When Ni3Sn-type Ni₃In is calculated with r²SCAN, the average DOS within approximately ±0.4 eV of the Fermi level is 0.827 states/eV per atom, the spin polarization ratio near the Fermi energy is -45.46 % and the maximum local spin moment is 0.325 Bohr magnetons.